When a (001) slab of ReNaO4 (space group I4_1/a) (8.7 Å thick layer) is calculated with AM05, the computed energy band gap is 3.65 eV. We ran HISS on Sn4Au3AgSb4 (space group P-43m) and found that its computed energy band gap is 0.00 eV.